DFT results

Mo (space group Im-3m), Mg migration by the vacancy mechanism, path: the lowest for long-range travel, on Mo's site, paired with a vacancy of Mo
functional: RPBE
migration barrier: 1.28 eV

gas-phase reaction Al(CH2CHCH2)I2 → AlHI2 + CH2CCH2
functional: r²SCAN+rVV10//PBE0-D3(BJ)
remark: not checked against measurements
ΔHr(T = 298 K): 175.5 kJ mol⁻¹

monoclinic IGZO (space group #10), Zn_Ga-Zn_Ga, ordered-cation model, ground-state structure for each q
functional: DD-r²SCAN
remark: the supercell may bias an open shell's anisotropy; not checked against measurements
biaxial strain coefficient of the formation energy, (001) plane, tensile strain positive, charge state q = 0: -42 meV/%
strain coefficient of the formation energy for uniaxial stress along [100], tension positive, charge state q = 0: -11 meV/%

tetragonal zirconia, Niᵢ
functional: DD-RSH-CAM
remark: a lower state may be missing; less sure for a partly filled d or f shell; this method missed its lab check
(+4/+2) transition level above the valence band: 1.78 eV
(+4/+2) transition level below the conduction band: 4.89 eV
(+2/+1) double donor level above the valence band: 5.24 eV
(+2/+1) double donor level below the conduction band: 1.43 eV
(+1/0) donor level above the valence band: 6.64 eV
(+1/0) donor level below the conduction band: 0.03 eV

glassy In₂O₃, In atom (bonded to 6 O at 2.09 to 2.54 Å), non-defective cell, melt-quench realization 2
functional: HSE06 on r²SCAN geometries
remark: such values missed their lab check, which had only other elements; a learned potential made the glass
¹¹⁵In quadrupolar coupling constant C_Q: 196 MHz

a 5-atom Sb cluster on Si(111), with one H on each top Si atom, lowest flat-lying form
functional: r²SCAN+rVV10
r_min(Sb-Sb) within the cluster: 2.66 Å
shortest interatomic distance to H in the surface: 3.06 Å
cluster net charge from Bader analysis: 0.08 e
net spin magnetisation of the cluster by Hirshfeld partitioning: 0.9 μB
binding energy of the cluster to the surface, relative to the free cluster in the same frozen geometry (positive if bound): 0.60 eV

amorphous SiO₂ surface at a coverage of 4.1 F atoms per nm², C atom (in CH3; bonded to 3 H, and to Si of the surface) of reacted AlMe3 (split into C2H6Al (on F and O) and CH3 (on Si)), adsorbed at a surface density of 0.69 × 10¹⁴ per cm²
functional: PBEsol ΔSCF on r²SCAN+rVV10 geometries
remark: its lab check passed, but had no case like this; one small patch, and a learned potential made the glass; the surface is metastable, as it has a lower form; other products may be lower
C 1s BE (vs. E_vac of the adsorbate-free surface, one-point calibration to experiment): 290.50 eV

monoclinic Pd₅Pb₃ (space group #15), crystal structure from r²SCAN, lattice constants ordered c < b < a
functional: r²SCAN + Boltzmann transport with a constant relaxation time
remark: this method missed its lab check on Hall coefficients for a constant mean free path
orientationally averaged weak-field ordinary Hall coefficient at 295 K: -0.992 ×10⁻¹⁰ m³/C

amorphous multicomponent oxide with In, Ga and Zn cations in a mole ratio of 1:1:2, Zn atom (bonded to 3 O and 2 H; to 4 O without the defect; 1.71 Å from the defect) at an O vacancy holding two H (charge 0; as two H on metals; the missing O was bonded to 1 In and 3 Zn; nearest metals Zn at 1.8 Å, In at 2.1 Å, Zn at 2.1 Å, Zn at 2.6 Å and Zn at 3.5 Å)
functional: LAK on r²SCAN geometries
remark: such values missed their lab check; a learned potential made the glass
⁶⁷Zn C_Q: 38.3 MHz

bare Co(0001), ordered monolayer of the alkyne C10H18 (R-C≡CH → RCC* + ½ H2, R = octyl), 3.81 molecules per nm², 1 per cell
functional: rev-vdW-DF2
remark: not checked against measurements; uncertain by about 0.2 μB
FM slab spin moment difference, coated minus uncoated: -1.8 μB per molecule

gaseous Sb(OEt)3, name: triethoxoantimony
functional: ωB97M-V//ωB97X-D3(BJ)
O 2p weight in the hole orbital created by vertical ionization: 56 %
Sb 5p weight in the hole orbital created by vertical ionization: 15 %
Sb 5s weight in the hole orbital created by vertical ionization: 12 %
C 2p weight in the hole orbital created by vertical ionization: 8 %
H 1s weight in the hole orbital created by vertical ionization: 6 %
root-mean-square radius of the orbital emptied on vertical ionisation: 2.1 Å

polar orthorhombic (Pca21) HfO2 with Ba on 3.12% of the cation sites and compensating vacancies on 1.56% of the O sites, (001) film at +3% biaxial strain, one quasi-random Hf31BaO63 cell, lowest unconstrained path found for polarization reversal in 32 formula units
functional: r²SCAN+rVV10
remark: not checked against measurements
energy barrier for polarization reversal: 43.0 meV per formula unit